Calculated properties

When Si on Y's site next to a vacancy of Y in cubic Y2O3 (space group Ia-3) (charge -1, spin 1/2, on the Y site with 6 O at a mean 2.28 Å and the Y site with 6 O at a mean 2.28 Å, about C1 symmetry, nucleus: Y with 6 O at 2.24 to 2.35 Å, 5.32 Å from the atom with the most spin) is calculated with PBEsol on HSE06 geometries (remark: this charge is never the stable one; the isotropic part lacks core polarization), the isotropic hyperfine constant a of yttrium-89 is -0.56 MHz and the ⁸⁹Y dipolar hyperfine coupling constant T (A∥ = A_iso + 2T) is -0.37 MHz.
When atomic H adsorbed on Mo(321) precovered with 2.4 (Cp) per nm² (1.67 nm² cell) is calculated with rev-vdW-DF2 (remark: the layer has a lower arrangement that the search missed), the shortest H-Mo distance (adsorbate H, surface Mo) is 1.94 angstrom.
When o-ZrO2 (Pca2_1) anion-doped with Se on 3.12% of the anion sublattice (stress-free, Zr32O62Se2 cell, single domain, axis 1 the long one and 3 along the polarization as counted from fluorite) is calculated with HSE06 (remark: not checked against measurements), the piezoelectric coefficient e33 is -1.50 C/m², the piezoelectric coefficient e31 is -1.84 C/m², the piezoelectric coefficient e32 is -2.27 C/m², the piezoelectric coefficient e15 is -0.32 C/m² and the piezoelectric coefficient e24 is 0.59 C/m².
When hafnium-site silicon paired with hafnium-site gallium (Si_Hf–Ga_Hf) in HZO (HfZrO4) (space group Pc, #7) (polar orthorhombic phase, Hf and Zr in alternate (001) planes, charge -1, C1 symmetry, local vibrational mode: the 2nd highest of 3, mainly a stretch of O-Si) is calculated with r²SCAN (remark: its lab check passed, but had no case like this), the change in harmonic wavenumber when the defect's silicon-28 atom is replaced by silicon-30 is -4.9 1/cm and the Δω_harm (¹⁶O → ¹⁸O at an O site 1.66 Å from the defect Si) is -26.7 1/cm.
We ran rev-vdW-DF2 on the surface reaction WO(C2H5)F3* + H* ⟶ WOF3* + C2H6* on the W(110) slab (remark: this method puts whole depositions too far uphill) and found that its energy of reaction with all species adsorbed separately is -0.18 eV.
We ran r2SCAN+rVV10 on a surface Ti atom (bonded to 5 O, and to F of the adsorbate; 0.9 Å below the adsorbate-free surface's top heavy atom) beside intact adsorbed octafluorocyclobutane on bare (101) surface of anatase TiO2 (coverage 0.86 per nm²) and found that its shortest Ti–O bond length is 1.78 angstrom, its maximum Ti–O bond length is 2.02 angstrom and its titanium–fluorine bond distance to the adsorbate is 2.44 angstrom.
When gallium-site calcium (Ca_Ga) in wurtzite gallium(III) nitride (space group P63mc, #186) (charge 0, spin 1/2, about Cs symmetry, nucleus: Ga with 4 N at 1.93 to 1.96 Å, 1.96 Å from the atom with the most spin, mean of 2 alike) is calculated with r2SCAN on HSE06 geometries (remark: the isotropic part lacks core polarization; in a test radical the isotropic part was over 25% off the all-electron value), the isotropic hf interaction constant a of ⁶⁹Ga is -90.1 MHz and the ⁶⁹Ga anisotropic hyperfine parameter b (A∥ = a + 2b) is 2.16 MHz.
When the etch step (*O)3SiF + H2O(g) → (*O)2SiF(OH) + *OH (H2O breaking the Si-O back bond; biaxially strained by -2%) on SiO2(101) surface in the α-cristobalite phase with a silanol number of 4.9 OH/nm² (single silanols) (1.57 nm² cell) is calculated with HSE06-D3(BJ)//r2SCAN+rVV10 with a CCSD(T) cluster correction (remark: r2SCAN+rVV10 missed its lab check on barriers; a higher saddle may lie on the way), the activation barrier relative to the adsorbed reactants is 2.01 eV, the transition-state energy relative to the separated reactants is 1.36 eV and the reverse activation barrier is 1.26 eV.
When a surface Ta atom (bonded to 3 N, and to Mo of the adsorbate; level with the adsorbate-free surface's top heavy atom) beside reacted MoCl5 (split into Cl2Mo (on Ta) and 3 × Cl (on Ta)) on bare θ-TaN(0001), ending in Ta (coverage 1.12 per nm²) is calculated with r2SCAN ΔSCF on r2SCAN+rVV10 geometries (remark: its lab check passed, but had no case like this; the surface is metastable, as it has a lower form; its calibration, in a metal, may not carry over; other products may be lower), the BE(Ta 4f7/2) relative to the Fermi edge with single-line experimental calibration is 22.25 eV.
When a Cl atom (bonded to Ge, and to Hf of the surface) of intact adsorbed GeCl4 on monoclinic HfO2(-111) hydroxylated to 2.3 bridged and 2.3 terminal OH groups/nm² (coverage 0.76 per nm²) is calculated with HSE06 ΔSCF on r2SCAN+rVV10 geometries (remark: not checked against measurements; at best metastable, as a reacted form is lower), the ΔBE(Cl 2p3/2) vs. Cl bonded to Ge in GeCl4(g) is -2.75 eV.
When tetragonal zirconium trialuminide (ZrAl3) (space group I4/mmm, #139) (D023 structure, in tension along [100], other stresses relaxed) is calculated with RPBE, the true stress at 1% tensile strain is 1.75 GPa, the true stress at 2.5% tensile strain is 4.30 GPa, the true stress at 5% tensile strain is 8.17 GPa, the true stress at 7.5% tensile strain is 11.5 GPa and the true stress at 10% tensile strain is 14.3 GPa.
We ran optB88-vdW//rev-vdW-DF2 on the elementary step HI* + O* -> OH* + I* on the Si-terminated HfSi(210) surface (axes b < c < a) (remark: the same calculation in rev-vdW-DF2 missed its lab check) and found that its reaction barrier referenced to the separately adsorbed reactants is 0.30 eV.